| Compound | Symmetry | System | Theory | Remark | Result |
|---|---|---|---|---|---|
| PtSe2TaTe2 | Pm | isolated sheet, thickness of 2 layers | r2SCAN meta-GGA | - | computed band gap 0.00 eV |
| barium magnesium bismuth hydride (BaMgBiH) | P4/nmm | (100) surface plane, 9.4 Å thick | r2SCAN+D3(BJ) | - | surface energy 0.75 J/m2 |
| Mo2S3Te | Pmm2 | Bi substituting for Mo (site 4 of 4), 1 in 8 | vdW-DF-C09 | doubtful | net spin moment of the cell 0.280 μB; largest spin moment on one atom 0.075 μB |
| ordered In0.625Ga0.375Te0.25Se0.75 | P3m1 | neutral Ga-on-In antisite defect (site 5 of 5), 48-atom supercell, referenced to the pure elements | mBEEF | doubtful: it includes the strain energy of another functional's geometry | formation energy -0.07 eV |